Calculated properties

When the intermediate in the aqueous cleavage of the Ge-Ge bond of GeH2(GeH3)-GeH3 (a cluster model of germanium) by water (2 further explicit waters, in pure water, direct path with no adduct; at this point: with the bond broken and a new group on the center) is calculated with B3LYP-D4/C-PCM, the Ge-Ge distance (bond to the leaving group) is 4.570 Å, the Ge-O distance (new bond) is 1.866 Å and the angle between the new bond and the bond to the leaving group is 50 degrees. When the intermediate in the aqueous cleavage of the Ge-Ge bond of GeH2-Ge on an edge of a ten-atom cage cut from germanium and capped with H, as on a (100) face (a cluster model of germanium) by HF2⁻ (3 further explicit waters, etchant at 1 mol/L, direct path with no adduct; at this point: with the bond broken and a new group on the center) is calculated with B3LYP-D4/C-PCM, the Ge-Ge distance (bond to the leaving group) is 3.563 Å, the Ge-F distance (new bond) is 1.893 Å and the angle between the new bond and the bond to the leaving group is 162 degrees. We ran B3LYP-D4/C-PCM on the first transition state in the aqueous cleavage of the Ge-Ge bond of Ge(GeH3)(OH)F-GeH3 (a cluster model of germanium) by water (3 further explicit waters, in pure water, associative path; at this point: Ge-O forms and 2 H transfers) and found that its Ge-Ge distance (bond to the leaving group) is 2.441 Å, its magnitude of the imaginary frequency is 710 cm-1, its Ge-O distance (forming bond) is 1.987 Å and its angle between the forming bond and the bond to the leaving group is 93 degrees. We ran B3LYP-D4/C-PCM on the second transition state in the aqueous cleavage of the Ge-Ge bond of GeH-Ge at a corner of a ten-atom cage cut from germanium and capped with H, as on a (111) face (a cluster model of germanium) by F⁻ (3 further explicit waters, etchant at 1 mol/L, direct path with no adduct; at this point: Ge-O forms and H transfer) and found that its Ge-Ge distance (bond to the leaving group) is 4.409 Å, its magnitude of the imaginary frequency is 1473 cm-1, its Ge-O distance (forming bond) is 2.129 Å and its angle between the forming bond and the bond to the leaving group is 40 degrees. We ran B3LYP-D4/C-PCM on the first transition state in the aqueous cleavage of the Ge-Ge bond of Ge(GeH3)2(OH)-GeH3 (a cluster model of germanium) by HF2⁻ with NH4⁺ (3 further explicit waters, etchant at 1 mol/L, its parts already together, direct path with no adduct; at this point: Ge-F forms, Ge-Ge breaks and H transfer) and found that its Ge-Ge distance (bond to the leaving group) is 3.767 Å, its magnitude of the imaginary frequency is 37 cm-1, its Ge-F distance (forming bond) is 1.834 Å and its angle between the forming bond and the bond to the leaving group is 156 degrees. When the second transition state in the aqueous oxidation of the Ge-Ge bond of GeH(OH)2-GeH3 (a cluster model of germanium) by H2O2 with HF (3 further explicit waters, etchant at 1 mol/L, its parts already together, multistep oxidation; at this point: Ge-F forms) is calculated with B3LYP-D4/C-PCM, the Ge-Ge distance (bond to the leaving group) is 2.450 Å, the magnitude of the imaginary frequency is 121 cm-1, the Ge-F distance (forming bond) is 2.351 Å and the angle between the forming bond and the bond to the leaving group is 168 degrees. When the second intermediate in the aqueous cleavage of the Ge-Ge bond of Ge(OH)F2-GeH3 (a cluster model of germanium) by water (3 further explicit waters, in pure water, associative path; at this point: with the bond broken and a new group on the center) is calculated with B3LYP-D4/C-PCM, the Ge-Ge distance (bond to the leaving group) is 4.191 Å.